1. orthorhombic ordered GeSe<sub>0.5</sub>S<sub>0.5</sub> (No. 26): rev-vdW-DF2 E<sub>f</sub> -0.31 eV per atom
2. In2Ga2AsSb3 (Cm): GGA-PBEsol E<sub>f</sub> -0.12 eV per atom
3. Au3Pd3Sn2 (Pm): PET-OMat-S (machine-learned potential) E<sub>f</sub> -0.29 eV per atom
4. trigonal AuCdF<sub>6</sub>V (No. 163): PBE+U E<sub>f</sub> -2.30 eV per atom
5. rhombohedral CoIr<sub>2</sub>PdSi<sub>8</sub> (No. 166): GGA-PBE E<sub>f</sub> -0.41 eV per atom
6. tetragonal ordered Sc<sub>0.5</sub>Al<sub>0.5</sub>N (No. 123): PET-MAD-S 1.6 (machine-learned potential) E<sub>f</sub> -1.67 eV per atom
7. trigonal C<sub>6</sub>GeSi<sub>5</sub> (No. 156): PET-OMat-S (machine-learned potential) E<sub>f</sub> -0.15 eV per atom
8. cubic BiInIr (No. 216): TPSS E<sub>f</sub> 0.01 eV per atom
9. cubic GeO<sub>6</sub>PbRuTa (No. 216): WC E<sub>f</sub> -1.63 eV per atom
10. rhombohedral ordered RuGe<sub>0.125</sub>Si<sub>0.875</sub> (No. 146): GGA-PBE E<sub>f</sub> -0.58 eV per atom
11. tetragonal Ga<sub>2</sub>NiTa (No. 139): PET-OMat-S (machine-learned potential) (remark: doubtful: it relaxed to a cell whose proportions differ from the given one's by over 8%) E<sub>f</sub> 0.02 eV per atom
12. hexagonal PbTe<sub>2</sub>Zn (No. 186): AM05 E<sub>f</sub> -0.18 eV per atom